At the BLYP level, LaCoCu2 (R3m) shows a density of states within about 0.2 eV of the Fermi level of 0.927 states/eV per atom and a mean Fermi velocity of 2.690 10⁵ m/s.

At the GGA-PBEsol level, Ru2Al3 (I4/mmm) (uniaxially strained by +1% along [100]) shows a volume of 13.5 Å³/atom.